Computed values

HfSiO4 in I41/amd, La on Hf's site next to P on Si's site by PBE0 (remark: La_Hf–P_Si(-4) has rearranged away from the named sites; some electrons of La_Hf–P_Si(-4) may be the host's own; La_Hf–P_Si(-4) may not be converged) => (4-/2-) CTL above the VBM 7.20 eV
K3N11P6 in P4132, hole self-trapping by r2SCAN => energy gain of the trapped state over the delocalized state 0.32 eV, level position above the VBM 1.12 eV, structural distortion energy ΔE_dist 0.80 eV, migration barrier 0.09 eV
Cr2O11Te4 in P21/c, (100) surface plane, O-terminated, with Te, O and O beneath, from the bulk band edges by HSE06 => E_vac − E_VBM 7.44 eV
CrB-type tungsten monoboride, (001) surface plane, terminated by half a plane of WB, with WB beneath by r2SCAN => surface energy per unit area 3.51 J m-2
LiBO2 in I-42d, Mn on Li's site by r2SCAN with HSE06 band edges (remark: further charges may be stable) => (2-/0) CTL above the VBM 7.50 eV, (2-/0) CTL below the CBM 1.71 eV, (3-/2-) CTL above the VBM 8.25 eV, (3-/2-) CTL below the CBM 0.96 eV, (4-/3-) CTL above the VBM 8.50 eV, (4-/3-) CTL below the CBM 0.72 eV
BeCd3O4 in Pmn21 by r2SCAN => enthalpy of formation -1.58 eV atom⁻¹
In2GeSe in I-42d, (101) surface, ending in half a plane of In over Ge, from the bulk band edges by r2SCAN+rVV10 => E_vac − E_VBM 4.77 eV
IrSiV in Pnma, (001) surface plane, V-terminated, with Si beneath by r2SCAN => local magnetic moment of the topmost V atoms 2.10 μB